crystal & symmetry & case & method & remark & result & observed \\
\hline
ZnBe4Se5 & R3m & temperature: 300 & r2SCAN+rVV10 & - & max. principal κ$_L$ (300 K, BTE, r2SCAN) 37.96 W m-1 K-1; r2SCAN-BTE orientationally averaged lattice thermal conductivity at 300 K in the isotopically pure limit 39.19 W m-1 K-1; τ$_{4ph}$⁻¹/τ$_{tot}$⁻¹ for heat-carrying modes (r2SCAN-BTE, T = 300 K) 8.8 %; Λ$_{50}$ at 300 K (phonon BTE, r2SCAN) 79.9 nm; aa component of the lattice thermal conductivity tensor at 300 K (BTE with r2SCAN force constants) 37.96 W m-1 K-1; b-axis lattice thermal conductivity at 300 K from the Boltzmann transport equation with r2SCAN 37.96 W m-1 K-1 & - \\
B$_2$Ba$_2$HgO$_6$ & Pbca & - & r2SCAN0 & - & static dielectric constant ε$_0$ 7.2 & - \\
Al$_4$Pt & C2/m & - & r²SCAN & - & ΔE$_f$ -0.57 eV atom⁻¹ & - \\
Sn2GeI6 & R-3 & - & r2SCAN+rVV10 & - & bulk modulus B 16 GPa & - \\
Mg$_2$O$_4$Ru & Fd$\bar{3}$m & (311) face & r²SCAN & may be polar & surface energy γ 1.27 J m-2 & - \\
CrB-type tantalum monoboride & - & spin-orbit: if heavy & Ziman's formula (on r2SCAN's electron-phonon coupling, with PBEsol's spin-orbit correction) & - & d ln ρ$_e$-ph/dT at T = 300 K (r2SCAN, SOC-corrected where applicable) 0.439 % per K & - \\
HgGa2Ge2Si4Se2 & P-3m1 & - & HSE06 & - & minimum vertical separation between the two lowest conduction bands near the CBM (HSE06, up to 5 eV) 0.15 eV; limited conduction-band DOS effective mass from HSE06 0.15 m₀ & - \\
N$_3$Sc$_2$Zr & Immm & - & r²SCAN & - & modulus of rigidity (G) 176 GPa; Young's modulus of elasticity 421 GPa & - \\
LiO$_6$ScTe$_2$ & R3 & - & r2SCAN+D4 & - & D$_{calc}$ 4.44 g/cm^3; signed distance to the hull of all other phases (positive above) 38 meV per atom & - \\
In$_6$Ni$_4$O$_{16}$ScSn & P2/m & - & r2SCANh & - & atomic volume 12.3 Å³/atom & - \\
K$_2$NaS$_4$Sb & I$\bar{4}$2m & - & r2SCAN+rVV10 & - & computed E$_g$ 2.60 eV & - \\
InN (indium(III) nitride) & P6$_3$mc & (11$\bar{2}$0) face & r²SCAN & - & ionization energy 5.36 eV & - \\
Fe2SiO4 & Pnma & temperature: 300 & Boltzmann equation in the hybrid HSE06 & without scattering by spins, k-mesh untested & average κ$_L$ at 300 K (HSE06, BTE) 3.65 W m-1 K-1; LTC in the most thermally resistive direction at 300 K from the phonon Boltzmann equation at the HSE06 level 1.89 W m-1 K-1; ratio of maximum to minimum directional lattice thermal conductivity at 300 K from the Boltzmann transport equation with HSE06 2.43 & thermal conductivity 3.16 W/(m K) (fayalite, 293 K) \\
Cd$_2$Cs$_2$Te$_3$ & P2$_1$2$_1$2$_1$ & - & r2SCAN+rVV10 & - & D$_{calc}$ 5.04 g/cm^3; E$_{coh}$ per atom 2.56 eV atom⁻¹ & - \\
B$_4$NScTi$_4$Zn & Pmmm & - & linear response in r2SCAN & - & λ 0.24 & - \\
GeLi$_6$S$_2$Sb & I4/mmm & - & vdW-DF3-opt2 & - & computed E$_g$ 0.00 eV & - \\
Cu3Ge & P63/mmc & - & r2SCAN, from the Fermi surface & - & mean free-carrier plasma frequency ω$_{pl}$ 6.80 eV & - \\
PbS$_3$Zr & Pnma & temperature: 300 & r2SCAN+rVV10 & - & c-axis lattice thermal conductivity at 300 K from the Boltzmann transport equation with r2SCAN 1.32 W m-1 K-1 & - \\
F$_7$Fe$_2$ & Imma & - & r2SCAN+U & - & maximum on-site magnetic moment 4.10 Bohr magnetons; saturation magnetization 0.09 T; energy of the lowest non-ferromagnetic order relative to the ferromagnetic state -52 meV per magnetic atom & - \\
BiSb$_3$Se$_2$Sr$_8$ & C2 & (112) face & r2SCAN+rVV10 & may be polar & surface energy γ 0.68 J m-2 & - \\
MnPo & P6$_3$/mmc & - & HSE06 & - & computed E$_g$ 1.06 eV & - \\
CdMgSb$_2$ & P2$_1$2$_1$2$_1$ & temperature: 300, bands: hse06, carriers: electrons, doping: 19 & AMSET without the carriers' screening of phonons (r2SCAN's bands fitted to HSE06's, with spin-orbit coupling) & - & Seebeck coefficient calculated with AMSET at 300 K and an electron concentration of 10¹⁹ cm⁻³ -275 μV/K; AMSET power factor at 300 K and optimal electron doping 27.8 μW/(cm K²); AMSET power factor at 300 K and optimal electron doping along the most favourable axis 32.6 μW/(cm K²); ratio of the maximum n-type power factor along the best axis to the worst-axis power factor at the same carrier concentration (AMSET, 300 K) 1.7; ZT at optimal n-type doping (T = 300 K, assumed κ$_L$) 0.58 & - \\
O$_{14}$SeSi$_4$Sm$_8$Te$_5$ & I4$_1$/amd & - & the free ion's multiplets & - & effective magnetic moment of the free f ion at 300 K 1.6 Bohr magnetons & - \\
IrNiO$_6$PtRh & R3 & - & r2SCAN+U & the magnetic order is undecided & net magnetization 0.20 μB/atom & - \\